At the PBEsol level, Hf3Si3N8 in Pm, monoclinic (remark: doubtful) shows a hole mass (harmonic mean over directions) of 1.429 m_e.

According to PBEsol, MoW2O9 in Cmmm, orthorhombic (uniaxial [010] strain of +1.5%) has a calculated band gap of 0.2 eV.

According to GFN1-xTB (tight binding), Al6P5As in P-4m2, tetragonal has a volume of 21 Å³/atom.

According to r²SCAN, Al6NbTi in P4/mmm, tetragonal has a density of states at the Fermi level of 0.258 states/eV per atom.

According to AM05, calcite-type InBO3 has a calculated band gap of 2.7 eV. When it is measured, the band gap is 5.3 eV (calcite type, powder).

According to r2SCAN+D3(BJ), ordered In2S1.5Se1.5 in P2/m, monoclinic has a volume of 24 Å³/atom.

At the PET-OMat-S (machine-learned potential) level, Nb4TaTiN6 in P3m1, trigonal shows a formation energy of -1.1 eV/atom.

According to PBE+U, VNa3Rb2O4 in Ibam, orthorhombic has a largest spin moment on one atom of 1.840 μB.